| compound | symmetry | case | method | remark | result |
|---|---|---|---|---|---|
| Y5BSe4 | #87 | neutral Se-on-B antisite (Se_{B}), 40-atom simulation cell | r2SCAN+SOC | - | density of states within about 0.4 eV of the Fermi level 0.357 states/eV per atom |
| Ba6Os2N6O | #148 | - | HSE03 | - | largest spin moment on one atom 0.487 μB |
| SrSn2Se3 | #164 | neutral Sn vacancy (V_{Sn}), 24-atom simulation cell | r2SCAN | - | mean outward shift of the defect site's first shell of neighbours 0.234 Å; largest shift of a host atom 0.322 Å |
| MgGeSn2O6 | R3 | - | r2SCAN | - | lattice constant a 5.392 Å; lattice constant c 14.60 Å |
| NaAgZn2In2S6 | #6 | - | LDA | doubtful: it includes the strain energy of another functional's geometry | formation energy -0.74 eV per atom |
| Cs2CeBr6 | #164 | - | SOGGA | - | volume 36.1 Å³ per atom |
| CaPSe3 | P21/c | (110) surface, 9.0 Å film | PBEsol | - | calculated smallest direct gap 0.714 eV |
| K5PdO2I | P4/mmm | Ba substituting for K (14-fold site), 1 in 20 | r2SCAN | - | lattice constant a 5.330 Å; lattice constant c 9.208 Å; mean distance from the doped site to its 2 nearest neighbours 2.437 Å; change in volume per atom 0.801 % |
| Sr2Mg2SiGe | #99 | Zn-on-Mg substitution (Zn_{Mg}), substituted fraction x = 1/8 | vdW-DF-cx | doubtful: it includes the strain energy of another functional's geometry | substitution energy 0.30 eV |
| (11-20)-oriented RbNaHgF6 surface | #149 | slab thickness = 8.8 Å | HSEsol | doubtful: the cells may differ in a second way, such as a distortion that only some of them made, so their differences needn't come from the stated change | calculated band gap 0.26 eV |
| MgZn2O3 | P-3m1 | (11-20) surface, 9.0 Å film | HSE06 | - | ionization energy 5.82 eV |
| (001)-oriented LaPd2Au surface | #51 | slab thickness = 6.8 Å | SOGGA | - | work function 3.73 eV |
| MgIrCuAl | #216 | Ni-on-Ir substitution (Ni_{Ir}), substituted fraction x = 1/8 | r2SCAN | - | substitution energy 0.92 eV |
| (001)-oriented BaAg4As2 surface | #136 | slab thickness = 4.3 Å | r2SCAN | - | calculated smallest direct gap 1.305 eV |
| (110)-oriented NiFe surface | #141 | slab thickness = 9.9 Å | PBEsol | - | density of states within about 0.2 eV of the Fermi level 1.079 states/eV per atom; spin polarisation near the Fermi level -66.98 %; largest spin moment on one atom 2.958 μB |
| ScAuZnIn | F-43m | (110) surface, 9.4 Å film | r2SCAN | - | density of states within about 0.2 eV of the Fermi level 0.450 states/eV per atom |